First-principles data

In₆NSb₅ [P-4m2, No. 115] by GGA-PBE → E_form 0.07 eV per atom
ScInSi2O7 [C2], -1% biaxial strain in the (001) plane by GGA-PBEsol → longest Sc–X distance (X = first-shell neighbor) 2.151 Å, strain along the (001) plane normal 1.087 %
HfZr₂NbO₈ [Pmm2, No. 25], [001] axis strained uniaxially by -0.8% by MACE-MPA-0 (machine-learned potential) → volume per atom 11.3 Å³/atom
Fe2CoNiB4 [Pm] by GGA-PBEsol → shortest center-to-vertex distance in the Co coordination polyhedron 2.087 Å, longest Co–X distance (X = first-shell neighbor) 2.128 Å
Ba₂TiSnO₆ [Fm-3m, No. 225], +1.2% biaxial strain parallel to (001) by GGA-PBEsol → ΔE vs. the undeformed cell 3.475 meV atom⁻¹, direction-averaged in-plane stress σip (positive for tension) 3.700 GPa
MgZn₂O₃ [P6₃mc, No. 186], +2% biaxial strain parallel to (10-10) by CHGNet 0.3.0 (machine-learned potential) → ΔE vs. the undeformed cell 4.425 meV atom⁻¹, direction-averaged in-plane stress σip (positive for tension) 2.925 GPa
t-HfO₂ by GLLB-SC → electron effective mass 0.97 m_e
Fe₃Ni₃Se₈ [C2/m, No. 12], biaxially strained by -4.5% in the (001) plane, cell otherwise fixed by DFT-LDA → magnetization M 0.02 μB/atom
AgBSi [P63/mmc], at 2.5 GPa by PET-OMAD-S (machine-learned potential) → volume per atom 13.6 Å³/atom
β-MoSi2 [P6222], +1.6% uniaxial strain along [1-100] by PBE+D2 (remark: doubtful: so small a gap may close between the k-points) → calculated electronic band gap 0.02 eV
MnZn [Pm-3m] by DFT-LDA → N(E) within ~0.2 eV of EF 0.656 states/eV per atom, spin polarisation near the Fermi level -58.57 %, largest local magnetic moment (spin contribution) 2.612 μ_B; vs experimental value: Mn0.50Zn0.50 (alloy, β1, CsCl type, Pm-3m): ordered moment = 3.4 μB (for Mn, canted, total Mn moment, neutron diffraction)
AsI₃, 2D form, in-plane εxx = εyy = +2% by HSE06@PBE → E_vac − E_CBM 3.71 eV
Li₁₆TaNbP₈O [R3, No. 146], +0.5% biaxial strain parallel to (0001) by GGA-PBEsol → electron effective mass 0.62 m_e
KNaGa2Te4 [I422] by MACE-MPA-0 (machine-learned potential) → lowest zone-center optical phonon frequency (negative if imaginary) 29.10 cm⁻¹
GeSi3 [Pmc21] by GFN1-xTB (tight binding) → volume per atom 22.6 Å³/atom
H3AlSe3 [P212121] by GGA-PBE → volume per atom 17.3 Å³/atom
LuPb2TaO6 [R3], on the lattice of LaPb2TaO6 by DFT-LDA → calculated smallest direct gap 2.260 eV
NiSi [Fm-3m, No. 225] by PET-OMat-S (machine-learned potential) → ΔE relative to Pmmn 488.3 meV atom⁻¹
Al₄Sb₃Bi [P-4m2, No. 115] by GGA-PBE → lowest zone-center optical phonon frequency (negative if imaginary) 43.09 cm⁻¹
Cr3MnSi4 [R3], +1.6% biaxial strain in the (0001) plane by MACE-MPA-0 (machine-learned potential) → ΔE vs. the undeformed cell 7.211 meV atom⁻¹, direction-averaged in-plane stress σip (positive for tension) 5.714 GPa
ZrPtS4 [C2/m], +1.5% biaxial strain in the (100) plane, other dimensions held by HSE06@PBE → calculated smallest direct gap 1.621 eV
Al₂InGaO₆ [R3, No. 146], at 6 gigapascals by GGA-PBEsol → volume per atom 9.6 Å³/atom
RuNiAl2 [P4/mmm], -1.5% uniaxial strain along [100], other dimensions held by GGA-PBEsol → mean NN distance 2.520 Å, shortest center-to-vertex distance in the Ni coordination polyhedron 2.517 Å, longest Ni–X distance (X = first-shell neighbor) 2.971 Å
Mo4Se5Te3 [Cm] by optB88-vdW → calculated smallest direct gap 0.882 eV